Calculated properties

Compound  Method  Remark  Result
loss of a C atom from CH3C(C)CHCC* to the Ru(0001) surface, leaving CH3C(C)CHC* + C*  harmonic transition-state theory on optB88-vdW//rev-vdW-DF2  the same calculation in rev-vdW-DF2 missed its lab check on barriers  log10 k_fwd (s⁻¹) at 200 °C 1.7; log10 k_fwd (s⁻¹) at 300 °C 3.7; log10 k_fwd (s⁻¹) at 400 °C 5.1; log10 of the backward rate constant in site⁻¹ s⁻¹ at 300 °C and unit coverages -1.1
the reaction cyclo[CH(CH2CH3)CH2CH2CH2CH2CH2]* → cyclo[C(CH2CH3)CH2CH2CH2CH2CH2]* + H* on Mo(321)  harmonic transition-state theory on optB88-vdW//rev-vdW-DF2  the same calculation in rev-vdW-DF2 missed its lab check on barriers  log10 k_fwd (s⁻¹) at 200 °C 4.9; log10 k_fwd (s⁻¹) at 300 °C 6.3; log10 k_fwd (s⁻¹) at 400 °C 7.2; log10 of the backward rate constant in site⁻¹ s⁻¹ at 300 °C and unit coverages 2.0; log10 of the reactive sticking coefficient at 300 °C -2.0
the reaction BH2Cl* → BH2* + Cl* on Ir(111)  harmonic transition-state theory on rev-vdW-DF2  this method missed its lab check on barriers; the barrier may be far too high, as the path may not begin at the reactant's lowest pose; further bonds break past the saddle  log10 k_fwd (s⁻¹) at 200 °C 1.0; log10 k_fwd (s⁻¹) at 300 °C 3.3; log10 k_fwd (s⁻¹) at 400 °C 4.9; log10 of the backward rate constant in site⁻¹ s⁻¹ at 300 °C and unit coverages 1.3; log10 of the reactive sticking coefficient at 300 °C 0.0